| formula | symmetry | method | result |
|---|---|---|---|
| Pb3ZnS4 | Pmm2 | r2SCAN | crystallographic density Dx 6.628 g cm⁻³; mean nearest-neighbor separation 2.589 Å; lattice parameter a 4.117 Å; unit-cell edge length b 11.38 Å; c 4.358 Å; mean bond length between the Zn site and its 4 nearest neighbours 2.428 Å |
| B7NP3As3 | R3m, rhombohedral | SevenNet-0 (machine-learned potential) | mean atomic volume 11.8 A^3/atom |
| NpTe | Pm-3m, cubic | MACE-MPA-0 (machine-learned potential) | arithmetic mean of the Voigt and Reuss shear moduli 34.56 GPa; VRH-averaged elastic modulus E 88.52 GPa; single-crystal elastic constant C11 109.6 GPa; single-crystal elastic constant C12 46.16 GPa; single-crystal elastic constant C44 36.60 GPa; ν_VRH 0.281 |
| AuGaSeTe | P-6m2, hexagonal | rev-vdW-DF2 | mean atomic volume 28.6 A^3/atom |